DFT results

compound & symmetry & case & functional & remark & result & experiment \\
\hline
ZrO2 & Pca21 & (110) surface, 7.3 Å film & DFT-HSE06 & - & surface energy 1.46 J/m2 & ZrO2 (monoclinic, P21/c): mean surface energy 2.9 J/m² (surface enthalpy, hydrated surface, averaged over facets, calorimetry on nanoparticles) \\
TaCo$_4$Cu & F-43m, No. 216 & neutral Cu-on-Co antisite, simulation box of 24 atoms & DFT (LDA) & - & density of states within about 0.4 eV of the Fermi level 1.310 states/eV per atom; spin polarisation near the Fermi level -29.02 %; net spin moment of the cell 6.642 μB; largest spin moment on one atom 0.543 μB & - \\
Pt$_3$SeS$_5$ & Cm, No. 8 & - & mTASK & doubtful & hole mass (harmonic mean over directions) 1.292 m_e & - \\
Bi$_2$O$_2$Se(001) & C2/c, No. 15 & thickness t = 8.6 Å & HISS & - & calculated smallest direct gap 3.122 eV & - \\
In$_7$GaP$_6$Sb$_2$ & Cm, No. 8 & neutral P vacancy (site 4 of 4), supercell size: 32 atoms, reference: pure elements & DFT-PBEsol & - & formation energy 2.27 eV & - \\
Y$_2$PdGa(110) & P4/mmm, No. 123 & thickness t = 9.9 Å & DFT-r2SCAN & - & mean distance to the nearest neighbour 2.929 Å; distance between the film's outermost nuclei 7.665 Å; shortest distance between two atoms 2.802 Å & - \\
RbTlCdSe$_2$(010) & C2/m, No. 12 & thickness t = 8.8 Å & DFT-r2SCAN & - & calculated smallest direct gap 2.213 eV & - \\
Ta2NbC3 & P-3m1 & neutral C vacancy (site 3 of 3), 48-atom cell, from the pure elements & SevenNet-0 (machine-learned potential) & - & formation energy 0.48 eV & - \\
Fe$_3$Co$_5$(11-20) & P3m1, No. 156 & thickness t = 4.9 Å & DFT-r2SCAN & doubtful: the cells may differ in a second way, such as a distortion that only some of them made, so their differences needn't come from the stated change & magnetic moment 2.33 μB/atom & - \\
TiMoSi & Pnma, No. 62 & - & PET-OMAD-S (machine-learned potential) & - & volume 14.9 Å³/atom & - \\
URuB4 & Cmmm & - & r2SCAN+rVV10 & - & density of states within about 0.4 eV of the Fermi level 0.817 states/eV per atom & - \\
LaNi3Cu2 & P6/mmm & Co substituting for Cu, 1 in 12 & SCAN+rVV10 & - & density of states within about 0.4 eV of the Fermi level 0.661 states/eV per atom; spin polarisation near the Fermi level -10.99 %; net spin moment of the cell 2.602 μB; largest spin moment on one atom 1.621 μB & - \\